First-principles data

## Sc3Tl2InTe6 in C2/m
GGA-PBEsol results
transverse elastic wave velocity in the polycrystal: 1.888 km/s
Θ_D (elastic): 201.3 K

## MoNb7C4 in P3m1
PET-MAD-S 1.6 (machine-learned potential) results
transverse elastic wave velocity in the polycrystal: 2.957 km/s
Θ_D (elastic): 411.3 K

## Mo3AlGa2Sb3 in Fmm2
MACE-MPA-0 (machine-learned potential) results
transverse elastic wave velocity in the polycrystal: 3.078 km/s
Θ_D (elastic): 393.2 K

## Au5Pd3Pt4 in Cm
PET-OMAD-S (machine-learned potential) results
transverse elastic wave velocity in the polycrystal: 1.570 km/s
Θ_D (elastic): 211.6 K

## Al3CoSc3SiGe in P-6
MACE-MPA-0 (machine-learned potential) results
transverse elastic wave velocity in the polycrystal: 4.119 km/s
Θ_D (elastic): 532.7 K

## Zn2Sn2AsBi2Sb in P1
SevenNet-l3i5 (machine-learned potential) results
transverse elastic wave velocity in the polycrystal: 1.266 km/s
Θ_D (elastic): 133.3 K

## Sn3Ge3SeS3Te2 in Cm
GGA-PBEsol results
transverse elastic wave velocity in the polycrystal: 1.962 km/s
Θ_D (elastic): 223.6 K

## ZnMnP2O7 in C2
r²SCAN results
transverse elastic wave velocity in the polycrystal: 3.514 km/s
Θ_D (elastic): 527.0 K

## SnCdCuAgSeS3 in P1
GGA-PBEsol results
transverse elastic wave velocity in the polycrystal: 1.931 km/s
Θ_D (elastic): 227.9 K

## Mg2AsN3 in Cmc21
r²SCAN results
transverse elastic wave velocity in the polycrystal: 4.506 km/s
Θ_D (elastic): 652.9 K

## Sc6Si2TeSe3 in C2
PET-MAD-S 1.6 (machine-learned potential) results
transverse elastic wave velocity in the polycrystal: 3.341 km/s
Θ_D (elastic): 395.3 K

## Ba4B2O6BrCl in P3m1
MACE-MPA-0 (machine-learned potential) results
transverse elastic wave velocity in the polycrystal: 2.080 km/s
Θ_D (elastic): 249.6 K